DFT results

Compound & Symmetry & Functional & Result & expt. \\
\hline
orthorhombic PtNiCoHf & #47 & r2SCAN meta-GGA & R at λ = 450 nm 59 %; R at λ = 550 nm 60 %; R at λ = 633 nm 59 %; R at λ = 650 nm 58 % & - \\
monoclinic C$_{9}$H$_{12}$N$_{2}$O$_{5}$ & #4 & r²SCAN+rVV10 & C 2p electron count per atom (filled states) 2.5; occupied C 2p band center relative to the valence band maximum -4.83 eV; H 1s electron count per atom (filled states) 0.6; occupied H 1s band center relative to the valence band maximum -5.17 eV; O 2p electron count per atom (filled states) 4.7; occupied O 2p band center relative to the valence band maximum -3.09 eV & - \\
monoclinic Mn$_{2}$N & #12 & r2SCAN meta-GGA & modulus of rigidity 98.8 GPa; Young's modulus (Y) 226 GPa; Poisson's ratio (μ) 0.15; mass per unit volume 6.21 g/cc; B 106 GPa; universal elastic anisotropy index 0.18 & Mn2N (phase not stated): density 6.51 g/cm³ (X-ray) \\
Cs3RbHg2Cl8 & P-3m1 & HSE06 hybrid DFT & computed direct gap E$_{g}$^dir 4.52 eV; computed band-gap energy (incl. SOC) 4.46 eV; computed spin-orbit-corrected direct band-gap energy 4.46 eV & - \\
tetragonal FeZnSi$_{4}$O$_{10}$ & #130 & r²SCAN+U & net magnetization 0.00 Bohr magnetons per atom & - \\
VMoCo6 & P-6m2 & r2SCAN meta-GGA & L* 87; CIELAB a* 0.00; b* value 0.00; C*$_{ab}$ 0.00 & - \\
rhombohedral NiBaSi$_{2}$ & #166 & r2SCAN meta-GGA & electronic density of states at the Fermi level N(E$_{F}$) 0.42 per eV per atom & - \\
cubic AlCu$_{4}$ & #198 & r2SCAN meta-GGA & Cu–Al nearest-neighbor distance 2.36 Å; Cu–Cu nearest-neighbor distance 2.51 Å & - \\
triclinic V$_{4}$O$_{7}$F$_{5}$ & #1 & r²SCAN+U & compression modulus 35 GPa & - \\
cubic IrRuTiSc & #216 & r2SCAN meta-GGA & volume per atom 15.4 Å³ per atom & - \\
orthorhombic CuLaBaTe$_{2}$S & #63 & HSE06 hybrid DFT & computed direct gap E$_{g}$^dir 1.85 eV; computed band-gap energy (incl. SOC) 1.16 eV; computed spin-orbit-corrected direct band-gap energy 1.72 eV & - \\
BaNi2Ir & R-3m & r2SCAN meta-GGA & N(E$_{F}$) with SOC 1.17 per eV per atom & - \\
Pt3ZnAl2 & P4/mmm & r2SCAN meta-GGA & magnitude of e²qQ/h at the Al site 2.03 MHz; highest Al NQR frequency 0.608 MHz & - \\
trigonal Bi$_{2}$LaFr$_{3}$O$_{6}$ & #164 & r²SCAN+rVV10 & Bi–O nearest-neighbor distance 2.05 Å; La–O nearest-neighbor distance 2.42 Å; Fr–O nearest-neighbor distance 3.23 Å & - \\
orthorhombic GaNaOSe & #26 & r2SCAN meta-GGA & computed band gap E$_{g}$ 2.77 eV & - \\
orthorhombic CmCr$_{2}$B$_{6}$ & #71 & r2SCAN meta-GGA & average QTAIM atomic volume of Cm 16.5 Å^3; avg. Bader vol. (Cr) 8.5 Å^3; avg. Bader vol. (B) 8.2 Å^3 & - \\